Calculated properties

Q: What does DFT-r2SCAN give for SrYPd4 (space group F-43m)?
A: The yttrium 4d occupation number per atom is 1.9, the centre of gravity of the occupied Y 4d states with respect to the Fermi energy is -2.52 eV, the palladium 4d occupation number per atom is 9.4 and the centre of gravity of the occupied Pd 4d states with respect to the Fermi energy is -2.87 eV.

Q: What does r2SCAN+U give for SnV2(P2O7)2 (space group P1)?
A: The phosphorus 3p occupation number per atom is 1.1, the centroid of the occupied P 3p PDOS (E_VBM = 0) is -7.16 eV, the oxygen 2p occupation number per atom is 5.0 and the centroid of the occupied O 2p PDOS (E_VBM = 0) is -4.80 eV.

Task: estimate the r2SCAN+rVV10 result for C8H5Cl2NO2S4 (space group P-1).
Answer: nitrogen 2p occupation number per atom 3.5, centroid of the occupied N 2p PDOS (E_VBM = 0) -5.41 eV, sulfur 3p occupation number per atom 3.8, centroid of the occupied S 3p PDOS (E_VBM = 0) -4.00 eV, chlorine 3p occupation number per atom 4.9 and centroid of the occupied Cl 3p PDOS (E_VBM = 0) -4.29 eV

Q: What does DFT-r2SCAN give for BaAu2Zn3 (space group C2/m)?
A: The barium 5p occupation number per atom is 6.0, the centre of gravity of the occupied Ba 5p states with respect to the Fermi energy is -13.94 eV, the gold 5d occupation number per atom is 9.8, the centre of gravity of the occupied Au 5d states with respect to the Fermi energy is -4.88 eV, the zinc 3d occupation number per atom is 10 and the centre of gravity of the occupied Zn 3d states with respect to the Fermi energy is -7.61 eV.

Task: estimate the DFT-r2SCAN result for Pd6BiSe2 (space group I4mm).
Answer: palladium 4d occupation number per atom 9.3, centre of gravity of the occupied Pd 4d states with respect to the Fermi energy -2.93 eV, bismuth 6s occupation number per atom 1.7, centre of gravity of the occupied Bi 6s states with respect to the Fermi energy -11.44 eV, bismuth 6p occupation number per atom 3.0 and centre of gravity of the occupied Bi 6p states with respect to the Fermi energy -4.54 eV

Q: What does DFT-r2SCAN give for PtSnSi (space group R-3m)?
A: The silicon 3p occupation number per atom is 2.6 and the centre of gravity of the occupied Si 3p states with respect to the Fermi energy is -4.81 eV.

Q: What does DFT-r2SCAN give for RbTaMoO6 (space group Imma)?
A: The rubidium 4p occupation number per atom is 6.0, the centroid of the occupied Rb 4p PDOS (E_VBM = 0) is -9.05 eV, the tantalum 5d occupation number per atom is 2.3, the centroid of the occupied Ta 5d PDOS (E_VBM = 0) is -3.34 eV, the molybdenum 4d occupation number per atom is 3.3 and the centroid of the occupied Mo 4d PDOS (E_VBM = 0) is -4.14 eV.

Task: estimate the DFT-r2SCAN result for Mg2TiPd9 (space group P4/mmm).
Answer: titanium 3d occupation number per atom 2.7, centre of gravity of the occupied Ti 3d states with respect to the Fermi energy -2.49 eV, palladium 4d occupation number per atom 9.4 and centre of gravity of the occupied Pd 4d states with respect to the Fermi energy -2.70 eV

Q: What does DFT-r2SCAN give for ZrRu6Ga5 (space group Cmmm)?
A: The gallium 4p occupation number per atom is 2.1 and the centre of gravity of the occupied Ga 4p states with respect to the Fermi energy is -3.65 eV.

Q: What does DFT-r2SCAN give for TaVNi (space group Imma)?
A: The tantalum 5d occupation number per atom is 4.1, the centre of gravity of the occupied Ta 5d states with respect to the Fermi energy is -2.17 eV, the vanadium 3d occupation number per atom is 4.0, the centre of gravity of the occupied V 3d states with respect to the Fermi energy is -1.90 eV, the nickel 3d occupation number per atom is 8.7 and the centre of gravity of the occupied Ni 3d states with respect to the Fermi energy is -2.76 eV.

Q: What does DFT-r2SCAN give for La3Pt2Zn9 (space group Immm)?
A: The lanthanum 5d occupation number per atom is 2.9, the centre of gravity of the occupied La 5d states with respect to the Fermi energy is -2.37 eV, the lanthanum 4f occupation number per atom is 0.2, the centre of gravity of the occupied La 4f states with respect to the Fermi energy is -1.63 eV, the platinum 5d occupation number per atom is 9.2 and the centre of gravity of the occupied Pt 5d states with respect to the Fermi energy is -3.27 eV.

Task: estimate the r2SCAN+rVV10 result for Sn4SbTe7 (space group P-3m1).
Answer: tin 5s occupation number per atom 1.7, centre of gravity of the occupied Sn 5s states with respect to the Fermi energy -6.67 eV, tin 5p occupation number per atom 2.2, antimony 5s occupation number per atom 1.9, centre of gravity of the occupied Sb 5s states with respect to the Fermi energy -8.91 eV and antimony 5p occupation number per atom 2.8

Task: estimate the DFT-r2SCAN result for RbPbGaF6 (space group P312).
Answer: rubidium 4p occupation number per atom 6.0, centroid of the occupied Rb 4p PDOS (E_VBM = 0) -7.79 eV, lead 6s occupation number per atom 1.9, centroid of the occupied Pb 6s PDOS (E_VBM = 0) -4.27 eV, lead 6p occupation number per atom 0.6 and centroid of the occupied Pb 6p PDOS (E_VBM = 0) -3.07 eV

Q: What does DFT-r2SCAN give for CsCeF5 (space group P21/c)?
A: The cesium 5p occupation number per atom is 5.9, the centroid of the occupied Cs 5p PDOS (E_VBM = 0) is -4.09 eV, the cerium 5d occupation number per atom is 1.1, the centroid of the occupied Ce 5d PDOS (E_VBM = 0) is -2.30 eV, the cerium 4f occupation number per atom is 0.8 and the centroid of the occupied Ce 4f PDOS (E_VBM = 0) is -1.19 eV.

Task: estimate the r2SCAN+rVV10 result for V4SiTe4 (space group Pbam).
Answer: vanadium 3d occupation number per atom 4.0, centre of gravity of the occupied V 3d states with respect to the Fermi energy -1.84 eV, silicon 3p occupation number per atom 3.0, tellurium 5s occupation number per atom 1.8, centre of gravity of the occupied Te 5s states with respect to the Fermi energy -11.37 eV and tellurium 5p occupation number per atom 4.3

Q: What does DFT-r2SCAN give for SmPt2Ge2 (space group P4/nmm)?
A: The germanium 4p occupation number per atom is 2.9 and the centre of gravity of the occupied Ge 4p states with respect to the Fermi energy is -4.09 eV.

Task: estimate the DFT-r2SCAN result for Y4FeSb (space group C2/c).
Answer: yttrium 4d occupation number per atom 2.1, centre of gravity of the occupied Y 4d states with respect to the Fermi energy -1.56 eV, iron 3d occupation number per atom 6.7, centre of gravity of the occupied Fe 3d states with respect to the Fermi energy -2.46 eV, antimony 5s occupation number per atom 1.5 and centre of gravity of the occupied Sb 5s states with respect to the Fermi energy -9.84 eV

Q: What does r2SCAN+rVV10 give for C2H8Br3CuNO (space group P-1)?
A: The carbon 2p occupation number per atom is 2.8, the centroid of the occupied C 2p PDOS (E_VBM = 0) is -5.71 eV, the oxygen 2p occupation number per atom is 4.8, the centroid of the occupied O 2p PDOS (E_VBM = 0) is -4.33 eV, the bromine 4p occupation number per atom is 5.5 and the centroid of the occupied Br 4p PDOS (E_VBM = 0) is -1.89 eV.

Q: What does DFT-r2SCAN give for polar orthorhombic ZrO2?
A: The zirconium 4d occupation number per atom is 1.7, the centroid of the occupied Zr 4d PDOS (E_VBM = 0) is -3.31 eV, the oxygen 2p occupation number per atom is 4.9 and the centroid of the occupied O 2p PDOS (E_VBM = 0) is -2.30 eV.

Task: estimate the r2SCAN+rVV10 result for Y7BBr12 (space group R-3).
Answer: yttrium 4d occupation number per atom 1.8, centre of gravity of the occupied Y 4d states with respect to the Fermi energy -3.37 eV, boron 2p occupation number per atom 2.7, centre of gravity of the occupied B 2p states with respect to the Fermi energy -1.79 eV, bromine 4p occupation number per atom 5.3 and centre of gravity of the occupied Br 4p states with respect to the Fermi energy -5.36 eV

Q: What does r2SCAN+rVV10 give for C13H13AgN6O4 (space group P-1)?
A: The nitrogen 2p occupation number per atom is 3.0, the centroid of the occupied N 2p PDOS (E_VBM = 0) is -5.71 eV, the hydrogen 1s occupation number per atom is 0.6 and the centroid of the occupied H 1s PDOS (E_VBM = 0) is -6.12 eV.

Q: What does DFT-r2SCAN give for NbB3 (space group C2/c)?
A: The niobium 4d occupation number per atom is 4.1, the centre of gravity of the occupied Nb 4d states with respect to the Fermi energy is -4.28 eV, the boron 2p occupation number per atom is 2.4 and the centre of gravity of the occupied B 2p states with respect to the Fermi energy is -6.10 eV.

Task: estimate the DFT-r2SCAN result for ScNi3Ge2 (space group P6/mmm).
Answer: scandium 3d occupation number per atom 1.9, centre of gravity of the occupied Sc 3d states with respect to the Fermi energy -2.18 eV, nickel 3d occupation number per atom 8.9, centre of gravity of the occupied Ni 3d states with respect to the Fermi energy -2.39 eV, germanium 4s occupation number per atom 1.4 and centre of gravity of the occupied Ge 4s states with respect to the Fermi energy -9.84 eV

Q: What does DFT-r2SCAN give for V5Mo (space group Cmmm)?
A: The vanadium 3d occupation number per atom is 4.0, the centre of gravity of the occupied V 3d states with respect to the Fermi energy is -1.46 eV, the molybdenum 4d occupation number per atom is 5.5 and the centre of gravity of the occupied Mo 4d states with respect to the Fermi energy is -2.22 eV.

Q: What does DFT-r2SCAN give for Sr3PdIn3Sn2 (space group P-62m)?
A: The palladium 4d occupation number per atom is 9.4, the centre of gravity of the occupied Pd 4d states with respect to the Fermi energy is -2.66 eV, the indium 5s occupation number per atom is 1.3, the centre of gravity of the occupied In 5s states with respect to the Fermi energy is -5.38 eV, the indium 5p occupation number per atom is 2.3 and the centre of gravity of the occupied In 5p states with respect to the Fermi energy is -2.44 eV.

Q: What does DFT-r2SCAN give for Nb12InAl3 (space group Pmmm)?
A: The aluminum 3p occupation number per atom is 2.2 and the centre of gravity of the occupied Al 3p states with respect to the Fermi energy is -2.50 eV.

Task: estimate the DFT-r2SCAN result for ZrCo4Au (space group F-43m).
Answer: zirconium 4d occupation number per atom 3.3, centre of gravity of the occupied Zr 4d states with respect to the Fermi energy -2.80 eV, cobalt 3d occupation number per atom 7.7, centre of gravity of the occupied Co 3d states with respect to the Fermi energy -2.78 eV, gold 5d occupation number per atom 9.6 and centre of gravity of the occupied Au 5d states with respect to the Fermi energy -5.27 eV

Task: estimate the DFT-r2SCAN result for YZrAu2 (space group Amm2).
Answer: yttrium 4d occupation number per atom 2.2, centre of gravity of the occupied Y 4d states with respect to the Fermi energy -2.75 eV, zirconium 4d occupation number per atom 3.0, centre of gravity of the occupied Zr 4d states with respect to the Fermi energy -2.15 eV, gold 5d occupation number per atom 9.5 and centre of gravity of the occupied Au 5d states with respect to the Fermi energy -5.45 eV

Q: What does DFT-r2SCAN give for CuInSiS4 (space group I-4)?
A: The sulfur 3p occupation number per atom is 4.7 and the centroid of the occupied S 3p PDOS (E_VBM = 0) is -3.34 eV.

Q: What does r2SCAN+rVV10 give for HfGeCl6 (space group P-31c)?
A: The hafnium 5d occupation number per atom is 2.4, the germanium 4s occupation number per atom is 2.0, the centroid of the occupied Ge 4s PDOS (E_VBM = 0) is -5.36 eV, the germanium 4p occupation number per atom is 1.5, the chlorine 3p occupation number per atom is 5.3 and the centroid of the occupied Cl 3p PDOS (E_VBM = 0) is -2.53 eV.

Q: What does r2SCAN+rVV10 give for EuLu2Po4 (space group P2/m)?
A: The europium 5d occupation number per atom is 1.4, the centre of gravity of the occupied Eu 5d states with respect to the Fermi energy is -4.12 eV, the europium 4f occupation number per atom is 7.0, the centre of gravity of the occupied Eu 4f states with respect to the Fermi energy is -0.22 eV, the lutetium 5d occupation number per atom is 1.9 and the centre of gravity of the occupied Lu 5d states with respect to the Fermi energy is -3.41 eV.

Q: What does r2SCAN+rVV10 give for SnAs2Te4 (space group R-3m)?
A: The arsenic 4p occupation number per atom is 3.0, the centroid of the occupied As 4p PDOS (E_VBM = 0) is -4.34 eV, the tellurium 5s occupation number per atom is 1.9, the centroid of the occupied Te 5s PDOS (E_VBM = 0) is -11.44 eV, the tellurium 5p occupation number per atom is 4.1 and the centroid of the occupied Te 5p PDOS (E_VBM = 0) is -3.06 eV.